DFT results

Within r2SCAN+rVV10, the band of the Si-O stretch of OH bonded to Si (mixed with the bend of OH bonded to Si; motion of the slab's own bonds; the higher in wavenumber of 2 such; one mode per cell) at the reacting site before the step O-H* + O-SiCl3* → (O)2SiCl2* + HCl (earlier: SiCl4 binds at O-H and loses Cl as HCl) on amorphous SiO₂ with 4.1 OH/nm² (slab model with a cell area of 1.5 nm²) (remark: not checked against measurements; one small patch, and a learned potential made the glass) is found to have an integrated IR absorption intensity per cell, polarised along the surface normal of 7.7 km/mol. Within PBEsol, the band of the umbrella of CH3 bonded to N (4 modes per cell) at the reacting site after the step Hf(NEtMe)4 → Hf(NEtMe)3* + NEtMe* on clean (100) face of silicon with p(2×2)-ordered buckled dimers (slab model with a cell area of 1.2 nm²) (remark: not checked against measurements; the product may have lower forms) is found to have an integrated IR absorption intensity per cell, polarised along the surface normal of 1.9 km/mol. Within PBEsol, the band of the twist of NH2 bonded to two Si (mixed with the Mo-N stretch of N bonded to Mo and Si; one mode per cell) at the reacting site after the step N-MoF5* + NH3 → N-MoF4(NH2)* + HF (earlier: MoF6 binds at N-H and loses F as HF; one surface proton had also moved) on β-Si₃N₄(0001) with 6.0 NH₂/nm² and 6.0 NH/nm² (slab model with a cell area of 1.5 nm²) (remark: not checked against measurements; the product may have lower forms; rough, from few k-points) is found to have an IR band intensity per simulation cell (sum over both field directions parallel to the surface) of 170 km/mol. The band of the umbrella of CH3 bonded to Si (one mode per cell) at the reacting site after the step SiHMe3 → SiMe3* + H* on clean Mo(110) (slab model with a cell area of 1.1 nm²) was studied in r2SCAN+rVV10 (remark: not checked against measurements; the product may have lower forms), where its integrated IR absorption intensity per cell, polarised along the surface normal equals 1.9 km/mol. The band of the wag of CH2 bonded to C and N (mixed with the umbrella of CH3 bonded to C; 2 modes per cell) at the reacting site before the step O-H* + O-SiH2(NEt2)* → (O)2SiH2* + HNEt2 (earlier: SiH2(NEt2)2 binds at O-H and loses NEt2 as HNEt2) on amorphous InGaZnO4 with 6.9 OH per nm² (1.2 nm² cell) was studied in PBEsol (remark: not checked against measurements; one small patch, and a learned potential made the glass; rough, from few k-points), where its IR band intensity per simulation cell (sum over both field directions parallel to the surface) equals 30 km/mol.